First-principles data

With WC, we obtain for cubic K3WS4 (001) (No. 217) (11.4 Å slab) a work function of 3.05 eV.
Calculations on trigonal Sn3As2S6 (No. 147) with r2SCAN+SOC (remark: doubtful) yield a mean electron effective mass of 0.39 electron masses.
With MACE-MPA-0 (machine-learned potential), we obtain for monoclinic K4TlInCl6 (No. 12) a formation energy of -1.72 eV per atom.
With rev-vdW-DF2, we obtain for MoP (P3m1) a density of states within about 0.4 eV of the Fermi level of 0.418 states/eV per atom.
Calculations on tetragonal LaRuGe (100) (No. 129) (12.9 Å slab) with HISS yield a density of states within about 0.2 eV of the Fermi level of 0.461 states/eV per atom.
Calculations on hexagonal Zr2AgZn6 (11-20) (No. 191) (7.6 Å slab) with GGA-PBEsol yield a surface energy of 1.59 J/m².
With GGA-PBEsol, we obtain for S substituting for O (next to 1 Ca and 2 Sn) in K2CaSnO4 (P2/m) (1 in 16) a substitution energy of 2.47 eV.
Calculations on orthorhombic Ni5SnAs2 (001) (No. 71) (5.6 Å slab) with WC yield a density of states within about 0.2 eV of the Fermi level of 0.872 states/eV per atom.
Calculations on Zr6AuAg (I4/mmm) with PET-OMat-S (machine-learned potential) yield a formation energy of -0.20 eV per atom.
With HSE12s, we obtain for monoclinic Ti2Te3 (010) (No. 12) (7.5 Å slab) a computed smallest direct gap of 0.760 eV.
Calculations on tetragonal Hf2CN (101) (No. 141) (8.1 Å slab) with r2SCAN+D3(BJ)-ATM yield a density of states within about 0.2 eV of the Fermi level of 0.177 states/eV per atom.
With GGA-PBEsol, we obtain for In substituting for Mg (13-fold site) in Mg3RhAg2 (P4/mmm) (1 in 12) a substitution energy of -0.09 eV.
With PET-OMat-S (machine-learned potential), we obtain for Cu-site Zn in tetragonal Pd2Cu (No. 139) (on 1 of 9 sublattice sites) a substitution energy of -1.14 eV.
With SG4, we obtain for In substituting for Ga in Ga2Al (P4/mmm) (1 in 36) a density of states within about 0.4 eV of the Fermi level of 0.394 states/eV per atom.
With GGA-PBEsol, we obtain for C substituting for P (5-fold site) in WP2 (Cmc21) (4.17% C) a density of states within about 0.4 eV of the Fermi level of 0.202 states/eV per atom.
Calculations on a two-dimensional structure of monoclinic RuSe2 (No. 12) (layer number N = 1) with HSE06+D3(BJ) (remark: doubtful: this k-mesh is coarse for a metal) yield an electron affinity of 4.33 eV.